Computed values

* orthorhombic Ga(NH3)(NH2)F2 [Aem2, #39]: hybrid DFT (HSE06) calculated band-gap energy 5.6 eV
* tetragonal KIr4Al3Ge [P4/nmm, #129]: r2SCAN+rVV10 calculated band-gap energy 0.0 eV
* monoclinic Ba2HgTeO6 [C2/m, #12]: DFT (r2SCAN) calculated band-gap energy 1.4 eV
* trigonal Pd2ThSe2 [P-3m1, #164]: hybrid DFT (HSE06) calculated band-gap energy 0.6 eV
* trigonal SiC (carborundum) [P3m1, #156]: hybrid DFT (HSE06) calculated band-gap energy 1.8 eV [lab value: SiC (α, P63mc): band gap = 3.0 eV (300 K, indirect)]
* rhombohedral Sr2Ca4Zn2As2Se5 [R-3m, #166]: r2SCAN+rVV10 calculated band-gap energy 1.0 eV
* cubic NaLa3SiSe3 [I4132, #214]: hybrid DFT (HSE06) calculated band-gap energy 0.4 eV
* rhombohedral Ac2InAlO6 [R-3, #148]: hybrid DFT (HSE06) calculated band-gap energy 5.4 eV
* CdBe4Te5 [P-4m2]: DD-RSH-CAM with spin-orbit coupling calculated band-gap energy 2.3 eV
* monoclinic MgRuGa2 [P21/c, #14]: hybrid DFT (HSE06) calculated band-gap energy 0.0 eV
* triclinic TlSb3(N3)12 [P1, #1]: G0W0 with spin-orbit coupling calculated band-gap energy 2.2 eV
* Be3Al4N6 [P63/mmc]: hybrid DFT (HSE06) calculated band-gap energy 4.8 eV
* trigonal Li10Zn21Ga6TeO38 [P3, #143]: hybrid DFT (HSE06) calculated band-gap energy 2.8 eV
* NiPt5 [Cmmm]: DFT (r2SCAN) calculated band-gap energy 0.0 eV
* V10Si3O16 [R-3m]: hybrid DFT (HSE06) calculated band-gap energy 2.9 eV
* Cu2Zn3Br8 [P-4]: hybrid DFT (HSE06) calculated band-gap energy 3.2 eV
* KY2AgO5 [P4/mbm]: hybrid DFT (HSE06) calculated band-gap energy 1.9 eV
* monoclinic Ca2GaSbO6 [P21/c, #14]: an optimally tuned hybrid with spin-orbit coupling calculated band-gap energy 5.2 eV
* orthorhombic KCa4Ni4Ru8P12 [Cmmm, #65]: DFT (r2SCAN) calculated band-gap energy 0.0 eV
* beta-Ge3N4 [P63/m]: hybrid DFT (HSE06) calculated band-gap energy 3.7 eV
* rhombohedral KNO3 (nitrate of potash) [R-3c, #167]: r2SCAN+rVV10 calculated band-gap energy 3.7 eV
* monoclinic Rb2Sr3Cl8 [C2/m, #12]: hybrid DFT (HSE06) calculated band-gap energy 6.6 eV
* rhombohedral MgSc7In23TcS48 [R3, #146]: hybrid DFT (HSE06) calculated band-gap energy 2.0 eV
* Cu15Mg8GaSi8Se24S8 [P1]: r2SCANh calculated band-gap energy 1.9 eV
* ScZrMnAl3 [P-3m1]: DFT (r2SCAN) calculated band-gap energy 0.0 eV
* Li2SbAsO6 [R3]: G0W0 with spin-orbit coupling calculated band-gap energy 6.2 eV
* cubic Li6O(AsO4)Cl [F-43m, #216]: hybrid DFT (HSE06) calculated band-gap energy 5.9 eV
* tetragonal NaSr2Y2Ge2O8(AsO4) [I41/acd, #142]: hybrid DFT (HSE06) calculated band-gap energy 5.0 eV
* tetragonal TiNbN2 [P4/mmm, #123]: DFT (r2SCAN) calculated band-gap energy 0.0 eV
* orthorhombic AgSO4 (silver(II) sulphate) [Pnma, #62]: hybrid DFT (HSE06) calculated band-gap energy 1.8 eV
* monoclinic SnIr2Te2S [Pc, #7]: r2SCAN+rVV10 calculated band-gap energy 0.6 eV
* La3YO6 [Ibca]: PBE0 calculated band-gap energy 5.9 eV